DFT results

1. CsHBr2 in I4/mcm: the Bethe-Salpeter equation (on r2SCAN's bands) lowest singlet exciton binding energy from the Bethe–Salpeter equation 1.132 eV, energy offset ΔE of the lowest optically bright exciton from the lowest singlet state 158 meV, E(first non-dark singlet) − E(S1) 158 meV, ΔEST 1079.1 meV
2. Ni2Al2Ge in P-3m1: r2SCAN meta-GGA crystal density 6.00 g/cm³, formation energy with respect to competing phases 73 meV atom⁻¹, E_coh per atom 4.54 eV atom⁻¹, electronic density of states at the Fermi level N(EF) 0.24 per eV per atom
3. GeSe in Cmc21: r2SCAN+rVV10 net magnetization 0.0 Bohr magnetons per atom
4. AgCl in Pm-3m: r2SCAN meta-GGA high-frequency dielectric constant 5.08, wavenumber of the softest optical phonon 71 cm^-1, highest zone-centre phonon wavenumber with the longitudinal-optical (LO) correction 164 cm^-1, Ag Einstein frequency (other atoms held fixed) 55 cm^-1 [experimental value: AgCl (Fm-3m): electronic permittivity = 4.04 (square of refractive index)]
5. Br3I5Rb2Tl2 in P4mm, no. 99: HSE06 hybrid DFT computed smallest valence-to-conduction band separation at the same k-point 2.78 eV
6. F6GaNaTl2 in Fm-3m, no. 225: DD-r2SCANH with spin-orbit coupling computed VBM–CBM gap 7.0 eV
7. BeSi3Y in I4mm, no. 107: r2SCAN meta-GGA V/N 16 A^3/atom
8. Al2O6Te in P-31m, no. 162: r2SCAN+rVV10 with independent particles and G0W0's gap, at long wavelengths static birefringence Δn (IPA) 0.034, zero-frequency IPA refractive index n(0) 1.83
9. AgClSb2Se3 in C2/m, no. 12: r2SCAN, of the electrons alone, at long wavelengths birefringence magnitude 1.056, refractive index n 3.610
10. BaS2Se4Th2 in Immm, no. 71: r2SCAN+rVV10 crystal density 6.59 g/cm³, formation energy with respect to competing phases 86 meV atom⁻¹, E_coh per atom 5.51 eV atom⁻¹, electronic density of states at the Fermi level N(EF) 0.15 per eV per atom
11. PoSb2Te2 in P-3m1, no. 164: r2SCAN+D4 computed VBM–CBM gap 0.2 eV
12. KLaHf2O6 in R3: r2SCAN meta-GGA computed smallest valence-to-conduction band separation at the same k-point 4.56 eV
13. lithium metatitanate in Imm2, no. 44: r2SCAN meta-GGA hydrostatic piezoelectric coefficient dh 18.5 pC/N, minimum principal piezoelectric strain coefficient for a field along the polar axis -5.5 pC/N, largest shear component of the piezoelectric tensor dij 26.9 pC/N, maximum thickness-shear mode (TSM) coupling k² 14.5 %
14. BBaHgO3 in C2/m, no. 12: r2SCAN+rVV10 V/N 18 A^3/atom
15. BaN6Np2Sr in I222, no. 23: r2SCAN meta-GGA frequency of the highest optical mode at q = 0 neglecting LO–TO splitting 833 cm^-1
16. CaMn2As2 in I4/mmm: r2SCAN meta-GGA ΔEf -0.8 eV atom⁻¹